Calculated properties

4H-SiC [P63mc], F on C's site next to a vacancy of C, on the hexagonal site of C and the quasi-cubic site of C, net spin 0 μB at charge +1 and 1 μB at charge 0, in a metastable form at charge 0 by DFT (r2SCAN) (remark: it has rearranged away from the named sites; this method missed its lab check) => (0/+1) thermodynamic transition level above the valence band edge 1.94 eV, (0/+1) thermodynamic transition level below the conduction band edge 0.66 eV